First-principles data

crystal	space group	case	method	remark	result
m-hafnia	-	native hafnium interstitial, charge +4, atom: O with 4 Hf at 1.97 to 2.26 Å, 2.0 Å from the defect	HSE06 ΔSCF on r²SCAN geometries	such values missed their lab check	ΔEB(O 1s) relative to the same site in the perfect lattice 1.94 eV; O 1s XPS chemical shift vs. the mean of all oxygen sites in the defect-free crystal 1.68 eV
(2×1)-reconstructed Si(100) with each dimer atom capped by a single H compared with amorphous SiO2 bearing 4.1 OH/nm²	-	initial uptake of AsH3 with no inhibitor, precursor partial pressure 10 Pa	transition-state theory on HSE06-D3(BJ)//r²SCAN+rVV10 (no better than guessing on published processes)	r2SCAN+rVV10 missed its lab check on sticking probabilities; first steps on ideal surfaces, not a film's selectivity; one patch of a glass that a learned potential made; the limits are for a further step that takes 1 s or no time; the slab has a lower form; this approach missed its lab check on selectivity	log10 relative uptake rate (H-terminated Si vs. SiO2, 400 °C, lower limit) 2.2; log10 relative uptake rate (H-terminated Si vs. SiO2, 500 °C, lower limit) 1.5; log10 relative uptake rate (H-terminated Si vs. SiO2, 600 °C, lower limit) 0.1; upper-bound log10 relative uptake rate on H-passivated Si with respect to SiO2 at 400 °C 6.7; upper-bound log10 relative uptake rate on H-passivated Si with respect to SiO2 at 500 °C 5.5; upper-bound log10 relative uptake rate on H-passivated Si with respect to SiO2 at 600 °C 5.1
amorphous HfO2 and amorphous SiO2 between TiN(001) electrodes with 1.7 more O per nm²	-	O atom (bonded to 2 Hf at 1.97 to 2.01 Å and 1 Ti at 2.04 Å; 2.0 Å into the amorphous HfO2 from the electrode's outer plane) in a stack	DFT-r2SCAN	one small model of the interface	net atomic charge of O from Bader analysis of the ground state -1.31 e; electron gain on the core-hole atom in bands within about 1 eV of the Fermi level -0.01
gaseous ZnH(SMe)	-	name: hydrido(methanethiolato)zinc	ωB97M-V//ωB97X-D3(BJ)	not checked against measurements	IE_v 8.91 eV; adiabatic ionization energy (AIE) 8.75 eV; electron affinity (adiabatic) 0.11 eV; vertical detachment energy (VDE) of the anion 0.96 eV
1T-HfS2	P-3m1	N on S's site, in the growth that favours it most, with chemical potentials relative to the elements of -1.03 eV for N and -0.88 eV for S	r²SCAN+rVV10 with HSE06 band edges	not checked against measurements	E_form at the VBM (q = +1) 2.48 eV; E_form at the VBM (q = -1) 2.16 eV; defect formation energy at mid-gap 1.23 eV
aqueous [NbO(OH)(H2O)4]²⁺	-	octahedral, singlet	ωB97M-V/SMD//B3LYP-D4 with 12 explicit outer waters	-	average total IAO charge on the outer-sphere water molecules 0.82 e
the reaction 3 Ir(s) + SiH(CH3)3(g) → Ir3Si(s) + 1/2 C(s) + 5/2 CH4(g)	-	-	rev-vdW-DF2	not checked against measurements	electronic energy change of the reaction, ΔE -1.83 eV; Gibbs free energy change at 200 °C for gaseous reactants and products each at 1 bar -2.56 eV; Gibbs free energy change at 300 °C for gaseous reactants and products each at 1 bar -2.71 eV; Gibbs free energy change at 400 °C for gaseous reactants and products each at 1 bar -2.85 eV
Sn in place of one Si atom in the top plane of the Ru/Si-terminated CsCl-type RuSi(110) surface	-	-	RPBE on rescaled rev-vdW-DF2 geometries	the same calculation in rev-vdW-DF2 missed its lab check on pure metals	E_f(Sn_Si) with μ_Sn from solid α-Sn and μ_Si from solid Si -0.19 eV; solute segregation energy (zero at the corresponding site 4.2 Å deep, negative where this site is more stable) -2.51 eV
TiSi2 (titanium disilicide)	Fddd	C54-type, b < a < c setting, uniaxial deformation normal to the (100) plane, zero transverse strain	DFT-r2SCAN	-	in-plane normal stress component parallel to [010] at the stress maximum (positive if tensile) 2.38 GPa; in-plane normal stress perpendicular to [010] at maximum stress (tension positive) 1.43 GPa; minimum Ti–Si distance at maximum stress among atoms that are neighbors in the unstrained crystal 2.59 Å; maximum Ti–Si bond length at peak stress (bonds as defined in the unstrained crystal) 3.16 Å; shortest Si–Si bond length at peak stress among bonds present in the unstrained crystal 2.5 Å; largest separation of initially neighboring silicon atoms at the highest stress reached 2.95 Å
antipolar orthorhombic (Pbca) ZrO2 with La on 12.5% of the cation sites and compensating vacancies on 3.12% of the O sites, with the dopants clustered on neighbouring sites	-	fully relaxed Zr28La4O62 supercell	DFT (LDA)	not checked against measurements	smallest of the three pseudocubic lattice parameters 5.059 Å; pseudocubic lattice parameter bpc, with apc ≤ bpc ≤ cpc 5.134 Å; longest pseudocubic lattice parameter 5.240 Å
TiAl (titanium aluminide)	P4/mmm	free-standing 0.42 nm thick (110) film, 3-atomic-layer film, symmetric Al termination, indexed in the four-atom cell setting	RPBE on rescaled r²SCAN geometries	this method missed its lab check on elements' work functions	Φ 4.27 eV
β-Si3N4(0001) with 6.0 NH2 and 6.0 NH per nm²	-	band of the Si-N stretch of NH2 bonded to Si (mixed with the motion of the slab's own bonds; 2 modes per cell) at the reacting site before the step N-H* + Hf(MeCp)2Me(OMe) → N-Hf(MeCp)2(OMe)* + CH4, 1.5 nm² cell	r²SCAN+rVV10	not checked against measurements	out-of-plane IR intensity per cell 45 km/mol